First-principles data

two-step rhodium thermal ALD on a Rh(111) substrate with a Rh(hfacac)(CO)2–HCOOH pulse sequence, doses: 10 Pa for 2 s then 100 Pa for 10 s, with 5 s purges, hfac: hexafluoroacetylacetonate by a mean-field microkinetic model on rev-vdW-DF2 (worse than guessing on published processes) (remark: this model missed its lab check; the model has no sink for the precursor's carbon, so any that stays limits growth; no growth of Rh, with solid C favoured; that may be false, as this functional puts deposition too far uphill; not yet steady) -> net number of Rh atoms deposited per unit area per cycle at 200 °C 0.010 atoms/nm²
thermally driven atomic layer deposition of RhSi on RhSi(011) (MnP prototype, b < a < c, Si termination) with the [Rh(η5-C5H5)(C2H4)2] half-cycle followed by the SiH2I2 half-cycle, doses: 10 Pa for 2 s then 100 Pa for 10 s, with 5 s purges by a mean-field microkinetic model on optB88-vdW//rev-vdW-DF2 (worse than guessing on published processes) (remark: this model missed its lab check; the model has no sink for the precursor's carbon, so any that stays limits growth; some by-products' volatility is assumed; no growth of RhSi, with solid SiC favoured; that may be false, as this functional puts deposition too far uphill) -> net number of Rh atoms deposited per unit area per cycle at 200 °C 0.00 atoms/nm², net number of Si atoms deposited per unit area per cycle at 200 °C 0.00 atoms/nm²